Calculated properties

Compound	Space group	System	Method	Remark	Result
alpha-Al2O3	-	La dopant on an Al site paired with a Ge dopant on an Al site, charge +2, spin 1/2, about C1 symmetry, nucleus: O with 4 Al at 1.86 to 1.98 Å, 2.57 Å from the atom with the most spin	PBEsol on HSE06 geometries	-	isotropic ¹⁷O hyperfine coupling a -2.44 MHz; axial ¹⁷O hyperfine coupling b (A∥ = a + 2b) -7.15 MHz; quadrupole coupling eQVzz/h of ¹⁷O 1.84 MHz; net spin on the atom (in its Voronoi cell) 0.043 electrons
gallium aluminum nitride (GaAl7N8)	Cm	Bi dopant on an Al site, an ordered alloy, on the 4b site with 4 N neighbours at a mean 1.89 Å	r2SCAN with HSE06 band edges	a charge may not be stable	lowest stable charge -2 e
gaseous AsH2(NHMe)	-	name: (methylamino)arsine	binary-encounter-Bethe (BEB) theory on G0W0 levels//ωB97X-D3(BJ)	not checked against measurements	electron-impact ionization rate coefficient (Maxwellian electrons, kT = 2 eV) 3.6e-16 m³/s; electron-impact ionization rate coefficient (Maxwellian electrons, kT = 3 eV) 2.7e-15 m³/s; electron-impact ionization rate coefficient (Maxwellian electrons, kT = 5 eV) 1.6e-14 m³/s; electron-impact ionization rate coefficient (Maxwellian electrons, kT = 10 eV) 8e-14 m³/s
Si2N2O (amorphous, surface groups per nm²: 1.7 NH2, 3.4 OH, 3.4 NH)	-	etch step (*NH)(*O)SiF2 + HF(g) + H2O(g) → (*O)SiF3···*NH2 + H2O(g) (HF adding across the Si-N back bond, with H2O as the proton's relay; once the site has reacted with 1 HF), at the Si that starts bonded to F at 1.58, F at 1.60, O at 1.62 and N at 1.68 Å, 1.18 nm² cell	RPBE//r2SCAN+rVV10	r2SCAN+rVV10 missed its lab check on barriers; a higher saddle may lie on the way; a lower path may exist; its edge-sharing tetrahedra may be unusually reactive; one patch of a glass that a learned potential made; one site of one small amorphous model; the surface is metastable, as it has a lower form	activation barrier (from the adsorbed state) 1.85 eV
HfO4Si	I41/amd	Na dopant on a Si site, with the pure elements as reservoirs	HSE06 hybrid DFT	not checked against measurements	formation energy with Fermi level at valence band top (charge -3) 19.36 eV
a shorted capacitor of polar (Pca21) Hf0.5Zr0.5O2 (001) between Mo(110) electrodes	-	8 cation planes thick, ordered alloy, bcc Mo strained to fit the film, abrupt single-domain model, polarization counted from cubic fluorite, with Zn in place of all the outermost cations and 1 O removed for each outermost cation at its top interface, polarized toward the top interface, at the interface that the polarization points toward	r2SCAN+rVV10	not checked against measurements; the film became distorted at an interface; the film reconstructed here	areal density of contacts from the film's O to the electrode's Mo 5.0 per nm²; shortest length of contacts from the film's O to the electrode's Mo 2.05 Å; mean length of contacts from the film's O to the electrode's Mo 2.11 Å; areal density of contacts from the film's Zn to the electrode's Mo 21.5 per nm²; shortest length of contacts from the film's Zn to the electrode's Mo 2.55 Å; mean length of contacts from the film's Zn to the electrode's Mo 2.80 Å
hydroxylated MgO(111), with 13.1 bridging OH per nm²	-	gain peak (mostly the O-H stretch of hydrogen-bonded OH bonded to three Mg; the lower in wavenumber of 2 such) in the infrared difference spectrum (after less before, reacting groups only, field normal to the surface, 20 cm-1 line width) of the step O-H* + Hf(NMe2)4 → O-Hf(NMe2)3* + HNMe2, 0.9 nm² cell	r2SCAN+rVV10	such values missed their lab check in r2SCAN+rVV10; the product may have lower forms	harmonic wavenumber 3447 cm-1
a-InGaZnO (In:Ga:Zn = 1:4:1)	-	O atom (bonded to 2 In and 2 Ga; 2.75 Å from the defect) at an O vacancy (charge 0; the missing O was bonded to 1 In and 3 Ga; nearest metals Ga at 1.5 Å, Ga at 2.0 Å, Ga at 2.4 Å, In at 2.5 Å and Ga at 3.2 Å)	r2SCAN meta-GGA	such values missed their lab check; a learned potential made the glass; the sign means little, as η is near 1	quadrupole coupling C_Q of ¹⁷O -3.22 MHz; field-gradient asymmetry η 0.97
Al on Ga's site with added F near the interface of amorphous HfO2 on amorphous InGaZnO4	-	1.0 Å into the amorphous InGaZnO4 from interface 1	HSE06 hybrid DFT	one site in one model; not checked against measurements	binding energy (positive if bound) relative to a free F atom (Fermi level at the CBM of amorphous InGaZnO4) 2.96 eV
Al2Lu	Fd-3m	interstitial C next to a vacancy of Lu	r2SCAN + defect scattering theory	not checked against measurements; a host atom left its site as it relaxed	residual resistivity in the dilute limit 57.3 μΩ cm per at.%
clean nickel (111) surface	-	ordered monolayer of the thiol C6H6S (R-SH → RS* + ½ H2, R = phenyl), 3.21 molecules per nm², 1 per cell	rev-vdW-DF2	not checked against measurements	work function of the uncoated surface 5.36 eV
pristine Ta(110) surface	-	reaction AlMe2* → AlMe* + Me* (further dissociation; following AlMe3 → AlMe2* + Me*; the grafted Al is bonded to four Ta of the surface), 1.23 nm² cell	RPBE//r2SCAN+rVV10	not checked against measurements	activation barrier (largest rise from a minimum to a saddle) 0.22 eV; reverse barrier 0.34 eV
Ge-substituted InSb (F-43m, 3.12% Ge occupancy on the Sb site, 4.5×10²⁰ cm⁻³)	-	periodic array of neutral dopants, at the undoped r2SCAN+rVV10 lattice, no spin-orbit coupling	LAK on r2SCAN geometries	not checked against measurements	number of free holes per dopant 1
Si vacancy with added 3 H near the interface of pseudomorphic Si0.5Ge0.5 on Si(001)	-	3.4 Å into the Si from interface 1	HSE06 hybrid DFT	one site in one model; one charge is only metastable; this method missed its lab check	transition level above valence band of Si0.5Ge0.5 (+1/0) -0.29 eV
otherwise clean Ge(001)-2×1	-	reaction Cl* + H* → HCl(g) (recombinative desorption) at facing atoms of two dimer rows (Ge-Cl and Ge-H), 2.56 nm² cell	r2SCAN+rVV10	-	Cl-H distance at the transition state (a bond that the reaction forms) 1.53 Å; Ge-H distance at the transition state (a bond that the reaction breaks) 1.91 Å; Ge-Cl distance at the transition state (a bond that the reaction breaks) 2.73 Å; lower bound on the transition state's imaginary frequency 411 cm-1
BaF2 (111) surface	-	reaction Ba(Me2amd)* + F* + H(Me2amd)(g) → Ba(Me2amd)2* + HF(g) (Me2amd = N,N'-dimethylacetamidinate) at a top Ba atom (originally bonded to 7 F), 1.48 nm² cell	HSE06-D3(BJ)//r2SCAN+rVV10	not checked against measurements	reaction energy of the ligand's uptake 1.03 eV
HF2⁻-mediated Si–Ge bond scission in the SiGe model cluster SiF3-Ge(SiH3)3 in water	-	3 further explicit waters, etchant at 1 mol/L, associative path	r2SCAN-D4/SMD//B3LYP-D4	this method missed its lab check	Gibbs energy of the product complex relative to the separated reactants (25 °C) -128.6 kJ/mol
Si3H8* dissociation to SiH3SiH2SiH2* and H* on the Ni/Si-terminated NiSi(111) surface at a preadsorbed PF3 coverage of 2.6 nm⁻²	-	1.16 nm² cell	rev-vdW-DF2	this method missed its lab check on clean surfaces' barriers; an adsorbed state may be short-lived	activation barrier from the adsorbed reactant 0.24 eV
c-BN	-	H interstitial paired with a Mg dopant on a B site, charge -1, spin 1/2, about C3v symmetry, nucleus: N with 3 B at 1.50 to 1.51 Å and 1 Mg at 1.85 Å, 2.0 Å from the atom with the most spin, mean of 3 alike	HSE06 hybrid DFT	this charge is never the stable one	isotropic ¹⁴N hyperfine coupling a 15.0 MHz; axial ¹⁴N hyperfine coupling b (A∥ = a + 2b) 3.00 MHz; quadrupole coupling eQVzz/h of ¹⁴N -3.35 MHz; field-gradient asymmetry η 0.04; net spin on the atom (in its Voronoi cell) 0.048 electrons; net s spin on the atom (in its PAW sphere) 0.005 electrons
F–Si(100)(2×1) with one Si–F bond per dimer atom	-	O atom (in O2Ru; bonded to Ru) of reacted RuO4 (split into O2Ru (on Si) and 2 × O (on Si)), coverage 0.85 per nm²	r2SCAN ΔSCF on r2SCAN+rVV10 geometries	its lab check passed, but had no case like this; other products may be lower; less sure, as electrons probably drifted into a level that the hole pulls down	core-level O 1s binding energy (from the vacuum level of the adsorbate-free surface, calibrated to one measured line) 536.49 eV
a 5-atom Sb cluster on W(110), with half a layer of O in threefold hollows (2×1)	-	lowest form found, unreacted with the surface	r2SCAN+rVV10	this method missed its lab check; the flat form isn't level	binding energy per atom against isolated adatoms (positive if bound) -0.30 eV; binding energy per atom against free atoms (positive if bound) 3.13 eV; energy to split into adsorbed clusters of 3 and 2 atoms -1.23 eV
alpha-GaN	-	Be dopant on a Ga site paired with a B dopant on a Ga site, charge 0, Cs symmetry, local vibrational mode: the 2nd highest of 11, shared by the defect's Be and B	r2SCAN meta-GGA	-	share of the mode's kinetic energy (on an N 1.65 Å from the defect's B) 0.04; share of the mode's kinetic energy (on an N 1.66 Å from the defect's B) 0.04; angle of the motion from the c axis (for the defect's B) 82 degrees
InAl3P4	P-43m	Fe on In's site, an ordered alloy	r2SCAN meta-GGA	-	unpaired electrons (charge 0) 5; unpaired electrons (charge -1) 4; local moment on the Fe atom (charge 0, in its PAW sphere) 3.63 μB; local moment on the Fe atom (charge -1, in its PAW sphere) 3.26 μB
α-cristobalite SiO2(101) with 4.9 single silanols per nm²	-	band of the antisymmetric Si-O stretch of OH bonded to Si (one mode per cell) at the reacting site before the step Si-O-H* + HfCl4 → Si-O-HfCl3* + HCl (earlier: SiCl4 binds at O-H and loses Cl as HCl, then H2O replaces the grafted group's Cl with OH, releasing HCl (three times)), 1.6 nm² cell	rev-vdW-DF2	such values missed their lab check in r2SCAN+rVV10	harmonic wavenumber 951 cm-1